First-principles data

Within SevenNet-l3i5 (machine-learned potential), NiCoGeSi [Pmm2, #25] (-1.5% uniaxial strain along [100]) is found to have a strain-induced change in total energy of 0.484 meV atom⁻¹ and a uniaxial tensile stress (negative in compression) of -0.905 GPa.
Within GFN1-xTB (tight binding), C3Si [P3m1] (+1.2% shear strain between [0001] and [1-100]) is found to have a strain-induced change in total energy of 0.683 meV atom⁻¹ and a shear stress of 2.180 GPa.
Within SevenNet-l3i5 (machine-learned potential), Ba₂H₆CoO₆ [P2₁/c, #14] (+3.6% biaxial strain in the (010) plane, other dimensions held) is found to have a strain-induced change in total energy of 5.383 meV atom⁻¹ and a mean in-plane stress σ_∥ (positive = tensile) of 2.096 GPa.
Within DFT-PBEsol, ordered Hf₀.₂₅Ti₀.₇₅O₂ [Cm, #8] (+2.25% shear strain between [100] and [010]) is found to have a strain-induced change in total energy of 0.700 meV atom⁻¹ and a shear stress of 0.800 GPa.
ordered GaP₀.₅As₀.₂₅Sb₀.₂₅ [Amm2, #38] (-1.5% uniaxial strain along [100]) was studied in DFT-PBE, where its strain-induced change in total energy equals 1.872 meV atom⁻¹ and its uniaxial tensile stress (negative in compression) equals -1.671 GPa.
Within PET-OMat-S (machine-learned potential), a sheet of Bi2S3 (+1% biaxial strain in its plane) is found to have a strain-induced change in total energy of 1.081 meV atom⁻¹ and an average in-plane stress σ_2D (+ tensile, − compressive) of 0.449 N/m.
rock-salt SnTe [Fm3̄m, #225] (+1% biaxial strain in the (001) plane) was studied in DFT-PBEsol, where its strain-induced change in total energy equals 2.590 meV atom⁻¹ and its mean in-plane stress σ_∥ (positive = tensile) equals 1.309 GPa.
RuHfSr₂O₆ [P4/mmm, #123] (-2.4% biaxial strain in the (100) plane, other dimensions held) was studied in SevenNet-0 (machine-learned potential), where its strain-induced change in total energy equals 17.95 meV atom⁻¹ and its mean in-plane stress σ_∥ (positive = tensile) equals -9.476 GPa.
Within DFT-PBEsol, In8P7As [R3] (-2.4% uniaxial strain along [0001]) is found to have a strain-induced change in total energy of 4.011 meV atom⁻¹ and a uniaxial tensile stress (negative in compression) of -2.159 GPa.
t-HfO₂ (-1.2% biaxial strain in the (001) plane) was studied in PET-MAD-S 1.6+D3(BJ) (machine-learned potential), where its strain-induced change in total energy equals 6.196 meV atom⁻¹ and its mean in-plane stress σ_∥ (positive = tensile) equals -7.635 GPa.
Within BLYP, an atomically thin sheet of ordered In₀.₅Ga₀.₅Se (+1% biaxial strain in its plane) is found to have a strain-induced change in total energy of 1.399 meV atom⁻¹ and an average in-plane stress σ_2D (+ tensile, − compressive) of 0.610 N/m.
Within DFT-PBE, ScTaO4 [Cmmm] (-2.4% biaxial strain in the (001) plane) is found to have a strain-induced change in total energy of 15.75 meV atom⁻¹ and a mean in-plane stress σ_∥ (positive = tensile) of -8.538 GPa.
Within Stillinger-Weber (force field), ordered Cd₀.₅Zn₀.₅Se₀.₅Te₀.₅ [Pm, #6] (+2% biaxial strain in the (001) plane, other dimensions held) is found to have a strain-induced change in total energy of 8.739 meV atom⁻¹ and a mean in-plane stress σ_∥ (positive = tensile) of 2.419 GPa.
Within SevenNet-l3i5 (machine-learned potential), InSbSeTe₂ [Imm2, #44] (+2.4% biaxial strain in the (001) plane) is found to have a strain-induced change in total energy of 5.596 meV atom⁻¹ and a mean in-plane stress σ_∥ (positive = tensile) of 1.174 GPa.
Within CHGNet 0.3.0 (machine-learned potential), PdFe₇ [Cmmm, #65] (+2% uniaxial strain along [100]) is found to have a strain-induced change in total energy of 0.477 meV atom⁻¹ and a uniaxial tensile stress (negative in compression) of 0.617 GPa.
Within DFT-r2SCAN, zinc-blende AlAs [F-43m] (+4.5% uniaxial strain along [001], other dimensions held) is found to have a strain-induced change in total energy of 16.49 meV atom⁻¹ and a uniaxial tensile stress (negative in compression) of 5.106 GPa.